DFT results

LDA gives La3N2 (R-3m) a lowest q = 0 optical phonon frequency ν<sub>opt</sub> (minus sign if imaginary) of 65.17 cm-1. PBEsol gives Ba<sub>2</sub>V<sub>3</sub>O<sub>9</sub> (P2<sub>1</sub>, no. 4) ((001) biaxial strain, ε = +0.5%) a lowest q = 0 optical phonon frequency ν<sub>opt</sub> (minus sign if imaginary) of 49.75 cm-1. PBEsol predicts that Cu<sub>2</sub>TiTe<sub>3</sub> (Imm2, no. 44) has a lowest q = 0 optical phonon frequency ν<sub>opt</sub> (minus sign if imaginary) of 31.22 cm-1. PET-MAD-S 1.6 (machine-learned potential) predicts that AgIn<sub>2</sub>AsS<sub>2</sub> (I-4m2, no. 119) has a lowest q = 0 optical phonon frequency ν<sub>opt</sub> (minus sign if imaginary) of 33.38 cm-1, an average lattice thermal conductivity at 300 K of 1.059 W/(m K), a phonon thermal conductivity perpendicular to the c-axis at 300 K of 1.379 W/(m K) and an isotopically pure lattice thermal conductivity κ<sub>pure</sub> at 300 K, averaged over x, y and z of 1.060 W/(m K). PBEsol predicts that LaY<sub>3</sub>Sb<sub>2</sub>Se<sub>2</sub> (Pm, no. 6) ((100) biaxial strain, ε = -1%) has a lowest q = 0 optical phonon frequency ν<sub>opt</sub> (minus sign if imaginary) of 63.56 cm-1. PET-MAD-S 1.6 (machine-learned potential) predicts that Ga4BP5 (I-4m2) has a lowest q = 0 optical phonon frequency ν<sub>opt</sub> (minus sign if imaginary) of 86.92 cm-1, an average lattice thermal conductivity at 300 K of 38.48 W/(m K), a phonon thermal conductivity perpendicular to the c-axis at 300 K of 43.18 W/(m K) and an isotopically pure lattice thermal conductivity κ<sub>pure</sub> at 300 K, averaged over x, y and z of 40.60 W/(m K). PBEsol gives LaPd4Zn (Cmmm) (-4.5% biaxial strain in the (100) plane, other dimensions held) a lowest q = 0 optical phonon frequency ν<sub>opt</sub> (minus sign if imaginary) of 41.27 cm-1. SevenNet-0 (machine-learned potential) predicts that GaAl<sub>3</sub>N<sub>3</sub>As (Cm, no. 8) (under 8 GPa) has a lowest q = 0 optical phonon frequency ν<sub>opt</sub> (minus sign if imaginary) of 87.10 cm-1.